Calculated properties

Zn substituting for Sn (next to 2 Bi, 6 Sc and 4 Sn) in Sc2Sn3Bi [I41/amd] (1 in 12) was studied in HSE06, where its ΔE_sub equals 0.33 eV.
Within PET-OMat-S (machine-learned potential), Ca3RhSn3 [C2/m, #12] is found to have an average volume per atom of 27.3 A^3/atom.
Within rev-vdW-DF2, ordered PbS0.2Te0.8 (010) [C2/m, #12] (9.0 Å thick layer) is found to have an E_vac − E_VBM of 4.60 eV.
Within LDA, a (0001)-oriented film of Co3Zn2Ge2 (around 13 Å in thickness, indices relative to the ordered structure's axes, outermost Zn exchanged for Cd) is found to have a D(E) averaged from about 0.2 eV below to about 0.2 eV above E_F of 0.671 states/eV per atom.
ordered BaNiSi0.25Ge1.75 [Cm, #8] was studied in N12 (remark: doubtful: it includes the strain energy of another functional's geometry), where its alloy formation enthalpy from the Cmcm parent compounds BaNiGe2 and BaNiSi2 equals 7.767 meV per atom.
Within BEEF-vdW, the neutral hydrogen interstitial in Sr6ZnIn [C2/m, #12] (supercell size: 32 atoms) (remark: doubtful: the average over energy may be far from the value at the Fermi level itself, and can even change the other way) is found to have a D(E) averaged from about 0.4 eV below to about 0.4 eV above E_F of 0.929 states/eV per atom.
Within r²SCAN, NbV4W5 (110) [P4/mmm, #123] (8.7 Å thick layer) is found to have a surface formation energy of 3.01 J m-2.
Substitutional cadmium on the copper site in 2H delafossite copper aluminum oxide (substitution level 1/8) was studied in SOGGA11-X, where its calculated largest gap near E_F equals 1.873 eV, its total magnetization of the cell equals 1 Bohr magnetons and its highest spin magnetic moment among all atomic sites equals 0.210 Bohr magnetons.
Ca2CdI6 [C2/m, #12] was studied in r2SCAN+D3(BJ), where its average volume per atom equals 39.1 A^3/atom.
Within r2SCAN+D3(BJ), substitutional bismuth on the selenium site (next to 1 Sn and 2 Zr) in ZrSnS2Se2 [C2/m, #12] (substitution level 1/8) is found to have a ΔE_sub of 1.21 eV.
Within MS-B86bl, NbV5W4 (110) [P4/mmm, #123] (6.5 Å thick layer) (remark: doubtful) is found to have a D(E) averaged from about 0.2 eV below to about 0.2 eV above E_F of 1.111 states/eV per atom.
Within rSCAN, LaPd4Al2 [I4/mmm, #139] is found to have a D(E) averaged from about 0.4 eV below to about 0.4 eV above E_F of 0.412 states/eV per atom.